DFT results

According to MS-B86bl, rhombohedral Sr<sub>5</sub>Mg (space group R32) (remark: doubtful: the average over energy may be far from the value at the Fermi level itself, and can even change the other way) has a near-Fermi-level density of states (DOS, window half-width ≈ 0.2 eV) of 1.181 states/eV per atom.

At the PBEsol level, TiNiCuAl (space group F-43m) (-0.5% biaxial strain in the (001) plane) shows a near-Fermi-level density of states (DOS, window half-width ≈ 0.2 eV) of 0.510 states/eV per atom, a mean Fermi velocity ⟨v<sub>F</sub>⟩ of 3.140 10⁵ m/s, an energy relative to the unstrained structure of 0.321 meV atom⁻¹ and a ⟨σ<sub>∥</sub>⟩ (tension positive) of -0.789 GPa.

According to HSE06, orthorhombic LaIr (space group Cmcm) has a near-Fermi-level density of states (DOS, window half-width ≈ 0.2 eV) of 0.172 states/eV per atom and a mean Fermi velocity ⟨v<sub>F</sub>⟩ of 2.920 10⁵ m/s.

At the HSE06 level, CaAgAs (space group I4/mmm) shows a near-Fermi-level density of states (DOS, window half-width ≈ 0.2 eV) of 0.226 states/eV per atom.

According to HSE06, tetragonal LaRhP (space group I4<sub>1</sub>md) (-1.6% uniaxial strain along [110]) has a near-Fermi-level density of states (DOS, window half-width ≈ 0.2 eV) of 0.387 states/eV per atom, an energy relative to the unstrained structure of 1.984 meV atom⁻¹ and a uniaxial stress σ (positive in tension) of -2.050 GPa.

According to WC, hexagonal FeNi<sub>5</sub> (space group P-6m2) has a near-Fermi-level density of states (DOS, window half-width ≈ 0.2 eV) of 1.461 states/eV per atom, a spin polarization near E<sub>F</sub> of -73.28 % and a highest spin magnetic moment among all atomic sites of 2.416 Bohr magnetons.

At the PBEsol level, tetragonal Ba<sub>2</sub>SrInC (space group P4/mmm) shows a near-Fermi-level density of states (DOS, window half-width ≈ 0.2 eV) of 1.573 states/eV per atom, an intraband plasma frequency ω<sub>p</sub> (isotropic average) of 4.100 eV, a ħω_p,ab of 4.389 eV, a ħω_p,c of 3.450 eV, a ρ<sub>0λ</sub> averaged over transport directions of 12.06 10⁻¹⁶ Ω m² and an in-plane ρλ product of 11.67 10⁻¹⁶ Ω m².

According to WC, δ-Pd<sub>2</sub>Al<sub>3</sub> has a near-Fermi-level density of states (DOS, window half-width ≈ 0.2 eV) of 0.233 states/eV per atom.

At the HISS level, tetragonal HfZrIn (space group P4/nmm) shows a near-Fermi-level density of states (DOS, window half-width ≈ 0.2 eV) of 0.633 states/eV per atom.

According to OFR2, tetragonal SrPdSi<sub>3</sub> (space group I4mm) has a near-Fermi-level density of states (DOS, window half-width ≈ 0.2 eV) of 0.330 states/eV per atom.

At the PBEsol level, trigonal InGa<sub>2</sub>AsSb<sub>2</sub> (space group P3m1) (-1.5% biaxial strain in the (10-10) plane) shows a near-Fermi-level density of states (DOS, window half-width ≈ 0.2 eV) of 0.073 states/eV per atom, an energy relative to the unstrained structure of 3.927 meV atom⁻¹ and a ⟨σ<sub>∥</sub>⟩ (tension positive) of -1.503 GPa.

According to SCAN, tetragonal Ti<sub>2</sub>NiAg (space group P4mm) has a near-Fermi-level density of states (DOS, window half-width ≈ 0.2 eV) of 0.593 states/eV per atom and a mean Fermi velocity ⟨v<sub>F</sub>⟩ of 3.455 10⁵ m/s.